{"formula": "V_O near the a-Al2O3/a-InGaZnO4 interface", "case": "1.4 Å from interface 2 on the amorphous Al2O3 side", "xc": "HISS", "remark": "one site in one model; shallow levels aren't counted; a nearby site is lower; a lower state of another sort isn't counted; a lower structure may be missing", "only stable charge state within the gap of amorphous InGaZnO4 [e]": 2}